{"formula": "Mn2ZnS3 (manganese zinc sulfide)", "sg": "Immm, orthorhombic", "case": "+4.5% strain along [001], no Poisson relaxation", "xc": "PBEsol", "remark": "not the ground state", "density of states within about 0.2 eV of the Fermi level [states/eV per atom]": 0.529, "spin polarisation near the Fermi level [%]": -13.37, "largest spin moment on one atom [μB]": 3.918, "energy relative to the unstrained cell [meV/atom]": 11.04, "uniaxial stress, positive in tension [GPa]": 4.929}
{"formula": "β-titanium", "xc": "PBE", "density of states within about 0.2 eV of the Fermi level [states/eV per atom]": 2.316, "mean Fermi velocity [10⁵ m/s]": 2.947, "energy relative to the hcp structure [meV/atom]": 110.8}
{"formula": "Pd6GeSi2", "sg": "P-62m", "case": "+1% biaxial strain in the (0001) plane", "xc": "r2SCAN+rVV10", "density of states within about 0.2 eV of the Fermi level [states/eV per atom]": 0.199}
{"formula": "GdAgGe", "sg": "P-62m", "case": "+1.6% biaxial strain in the (0001) plane, other dimensions held", "xc": "PBEsol", "density of states within about 0.2 eV of the Fermi level [states/eV per atom]": 0.159, "spin polarisation near the Fermi level [%]": -4.06, "largest spin moment on one atom [μB]": 6.807, "energy relative to the unstrained cell [meV/atom]": 5.833, "mean in-plane stress, positive in tension [GPa]": 2.950}
{"formula": "tungsten mononitride", "sg": "P-6m2, hexagonal", "case": "with the lattice vectors of NbN", "xc": "PW91+SOC", "density of states within about 0.2 eV of the Fermi level [states/eV per atom]": 0.569, "mean Fermi velocity [10⁵ m/s]": 6.078}
{"formula": "PbGe", "sg": "F-43m", "case": "on the lattice of SnGe", "xc": "LDA+SOC", "density of states within about 0.2 eV of the Fermi level [states/eV per atom]": 0.136}
{"formula": "BAlAsSb", "sg": "P3m1, trigonal", "xc": "rSCAN", "density of states within about 0.2 eV of the Fermi level [states/eV per atom]": 0.181, "mean Fermi velocity [10⁵ m/s]": 4.571}
{"formula": "intermetallic PtNi2", "sg": "I4/mmm, tetragonal", "case": "uniaxial [110] strain of +1.6%", "xc": "r2SCAN", "density of states within about 0.2 eV of the Fermi level [states/eV per atom]": 1.169, "mean Fermi velocity [10⁵ m/s]": 3.369, "spin polarisation near the Fermi level [%]": -69.89, "largest spin moment on one atom [μB]": 0.898}
{"formula": "γ-CuTi", "sg": "P4/nmm, tetragonal", "xc": "PBEsol", "density of states within about 0.2 eV of the Fermi level [states/eV per atom]": 0.603, "mean Fermi velocity [10⁵ m/s]": 3.908}
{"formula": "HfGeN2", "sg": "P4/mmm", "xc": "AM05", "density of states within about 0.2 eV of the Fermi level [states/eV per atom]": 0.363, "mean Fermi velocity [10⁵ m/s]": 7.261}
{"formula": "AgAl", "sg": "P-6m2", "case": "-0.8% biaxial strain in the (0001) plane", "xc": "WC", "density of states within about 0.2 eV of the Fermi level [states/eV per atom]": 0.225, "mean Fermi velocity [10⁵ m/s]": 9.930}
{"formula": "intermetallic W2PdNi", "sg": "Pmmm, orthorhombic", "xc": "RPBE", "density of states within about 0.2 eV of the Fermi level [states/eV per atom]": 0.973, "mean Fermi velocity [10⁵ m/s]": 3.340}
{"formula": "Cu2AuAg", "sg": "Pmm2", "case": "-0.5% biaxial strain in the (001) plane", "xc": "LDA (VWN)", "density of states within about 0.2 eV of the Fermi level [states/eV per atom]": 0.279}
{"formula": "WNbS2Se2", "case": "sheet, -0.5% uniaxial strain along the shortest lattice vector", "xc": "PBE", "density of states within about 0.2 eV of the Fermi level [states/eV per atom]": 0.504}
{"formula": "yttrium nickel borocarbide", "sg": "I4/mmm, tetragonal", "case": "uniaxial [001] strain of -3%", "xc": "PBEsol", "density of states within about 0.2 eV of the Fermi level [states/eV per atom]": 0.405, "energy relative to the unstrained cell [meV/atom]": 5.259}
{"formula": "W2MoN3", "sg": "Immm", "case": "on the lattice of Hf2MoN3", "xc": "r2SCAN", "density of states within about 0.2 eV of the Fermi level [states/eV per atom]": 0.842}